First-principles data

Na2HgCdBr6 (space group No. 146); DFT (r2SCAN); r2SCAN-calculated gap in the absence of spin-orbit effects: 1.88 eV
Mg4TeSe2S (space group No. 115); DFT (r2SCAN); r2SCAN-calculated gap in the absence of spin-orbit effects: 2.61 eV
Fr2TaSCl5 (space group No. 107); DFT (r2SCAN); r2SCAN-calculated gap in the absence of spin-orbit effects: 2.62 eV
teschemacherite (NH4HCO3); DFT (r2SCAN); r2SCAN-calculated gap in the absence of spin-orbit effects: 5.99 eV
SrCd4O5 (space group No. 87); DFT (r2SCAN); r2SCAN-calculated gap in the absence of spin-orbit effects: 0.85 eV
Tl3PbZn2F9 (space group P-3m1); DFT (r2SCAN); r2SCAN-calculated gap in the absence of spin-orbit effects: 3.92 eV
AgAsSe2 (space group No. 148); DFT (r2SCAN); r2SCAN-calculated gap in the absence of spin-orbit effects: 1.14 eV [lab value: AgAsSe2 (rocksalt (B1), Fm-3m): band gap 0.9 eV]
yttrium borohydride (space group No. 226); DFT (r2SCAN); r2SCAN-calculated gap in the absence of spin-orbit effects: 5.07 eV
RbTl2TaCl8 (space group No. 10); DFT (r2SCAN); r2SCAN-calculated gap in the absence of spin-orbit effects: 1.71 eV
Lu3ScO6 (space group No. 148); DFT (r2SCAN); r2SCAN-calculated gap in the absence of spin-orbit effects: 4.77 eV
K2CeCu2Se4 (space group No. 12); DFT (r2SCAN); r2SCAN-calculated gap in the absence of spin-orbit effects: 0.24 eV
barium tetraborate (space group No. 31); DFT (r2SCAN); r2SCAN-calculated gap in the absence of spin-orbit effects: 7.54 eV